With an optimally tuned hybrid with spin-orbit coupling, we obtain for KZnSb (P6$_3$/mmc) a calculated band gap of 1.43 eV.